A N-on-O substitution neighboring a Cu-on-Zn substitution (N_O–Cu_Zn) in wurtzite ZnO [P63mc, hexagonal] (charge 0, spin 1, about C1 symmetry, nucleus: Zn with 1 N at 1.96 Å and 3 O at 1.97 to 2.00 Å, 3.16 Å from the atom with the most spin) was studied in HSE (remark: the isotropic part lacks core polarization), where its isotropic ⁶⁷Zn hyperfine coupling a equals -10.6 MHz and its axial ⁶⁷Zn hyperfine coupling b (A∥ = a + 2b) equals 1.07 MHz.